Simulation summary

| Compound | Space group | System | Theory | Remark | Relative energy of the true interstitial configuration, referenced to the most stable configuration with the atom on a host site [eV] |
|---|---|---|---|---|---|
| TiB2 | P6/mmm | Sn migration by the interstitial mechanism | DFT (r2SCAN) | not checked against measurements | 2.71 |